Computed values

r²SCAN predicts that Hf₆GaPb (Fm-3m) has a density of 13.31 g/cm^3, an atomisation energy per atom of 5.62 eV/atom and a N(E_F) of 0.67 per eV per atom.
r²SCAN predicts that BaB5O7N (P21) has a ΔE_f of -2.54 eV/atom.
r²SCAN gives YPt₄In (Cmmm) a density of 14.44 g/cm^3, an energy relative to competing phases of 91 meV atom⁻¹, an atomisation energy per atom of 5.70 eV/atom and a N(E_F) of 0.36 per eV per atom.
r2SCAN+U predicts that CoFe₃V₂O₁₀ (P1) has a calculated bandgap energy of 1.05 eV.
r2SCAN+U predicts that Lu₂NiO₄ (P2₁/c) has a density of 9.09 g/cm^3 and an energy relative to competing phases of 67 meV atom⁻¹.
r²SCAN gives TaRhZn (Cmcm) (non-spin-polarized) a ΔE_f of -0.26 eV/atom.
r2SCAN+rVV10 gives Fr₂KSb (F-43m) a calculated volume deformation potential a_V of the bandgap of -3.41 eV, a band gap pressure coefficient of 238.4 meV per GPa and a calculated hydrostatic deformation potential of the lowest direct gap (dE_g^dir/dlnV) of -4.14 eV.
r²SCAN gives MnCoGe₂ (P2₁/m) a ΔE_f of -0.12 eV/atom.
HSE predicts that Ag₄TeO₅ (I-4m2) has a calculated smallest direct band-gap energy E_g,dir of 1.96 eV.
HSE predicts that perovskite lanthanum rhodate has a calculated bandgap energy of 2.13 eV. In experiments on it, the band gap is 1.6 eV (perovskite, approximate value).
r²SCAN predicts that LaNiGe₃ (I4mm) has an elastic shear modulus of 52 GPa and a tensile modulus of 133 GPa.
r²SCAN gives LiCo₅Mn₆Si₁₂N₂₄ (P1) a ΔE_f of -0.90 eV/atom.
r²SCAN predicts that WSi3 (P21/m) has a density of 7.38 g/cm^3, an energy relative to competing phases of 117 meV atom⁻¹, an atomisation energy per atom of 5.61 eV/atom and a N(E_F) of 0.25 per eV per atom.
r²SCAN gives ZrSnGe (Fdd2) a density of 7.64 g/cm^3, an energy relative to competing phases of 129 meV atom⁻¹, an atomisation energy per atom of 4.73 eV/atom and a N(E_F) of 0.32 per eV per atom.
r2SCAN+rVV10 predicts that La₂GeTe₄ (P-4m2) has a ΔE_f of -1.36 eV/atom.
r2SCAN+rVV10 predicts that HoGaBr6 (P-1) has a cell volume per atom of 32.4 Å3/atom.
r²SCAN predicts that NiTi₂V₂N₃ (Pmmn) has a ΔE_f of -1.30 eV/atom.
r2SCAN+rVV10 predicts that cobalt(II) telluride (P4/nmm) has a cell volume per atom of 22.1 Å3/atom.
r2SCAN+U gives Ba₂Co₆Pt₃O₁₄ (R-3m) a largest local moment of 2.61 Bohr magnetons, a magnetization of 0.00 T and a magnetic energy difference ΔE = E_other − E_FM (lowest-energy other order) of -26.8 meV per magnetic atom.
r2SCAN+rVV10 predicts that lithium indium telluride (Pna2₁) has a cell volume per atom of 32.8 Å3/atom.
r²SCAN gives Sr₂Mn₂P₂NH (Cmcm) a magnetic moment of 0.00 μB per atom.
r2SCAN+rVV10 gives MoSe (Pmm2) a ΔE_f of -0.50 eV/atom. As measured, Mo6Se6 (phase not stated) has a formation enthalpy of -478.4 kJ/mol (298 K, fluorine combustion calorimetry).
r²SCAN gives CoRh₂ (Immm) a magnetic moment of 1.28 μB per atom.
r²SCAN gives Li2Sc2TiGa2H4 (I4/mmm) a bulk modulus B of 59 GPa.
r²SCAN gives V₄Si (Pmn2₁) a ΔE_f of -0.37 eV/atom.
r²SCAN gives Cr₂ZnGe (C2/m) a cell volume per atom of 15.2 Å3/atom.
r²SCAN gives BaZr₄Si₂ (Pbcm) a cell volume per atom of 25.3 Å3/atom.
r2SCAN+U predicts that the (010) nickel ferrite surface (Ima2) (remark: may be polar) has a γ_surf of 1.41 J/m2.
r2SCAN+rVV10 predicts that the (010) Cs₈Pb₃Sn₂S₄ surface (P1) (remark: may be polar) has a γ_surf of 0.30 J/m2.
r²SCAN gives BaCdO₂ (P4/mmm) a ΔE_f of -1.92 eV/atom.
r²SCAN predicts that perovskite LiNiH₃ has a ΔE_f of -0.29 eV/atom.
r²SCAN gives SrNbO₂ (P4/mmm) a ΔE_f of -2.49 eV/atom.